Simulation summary

[GGA-PBE] SnMoSe4 in P-3m1 (remark: doubtful: it includes the strain energy of another functional's geometry): E_f = -0.23 eV atom⁻¹
[GGA-PBE] AuCdSb in F-43m: mean atomic volume = 24.8 Å3/atom
[GGA-PBEsol] Sr10Ge3Si3 in F222, +3% biaxial strain in the (100) plane: calculated E_gap = 0.00 eV
[rev-vdW-DF2] Mn₂PBr in R3m, at 1.5 GPa (remark: doubtful): electronic DOS in a window of about ±0.2 eV centered on the Fermi energy = 0.540 states/eV per atom, spin polarisation near the Fermi level = -20.85 %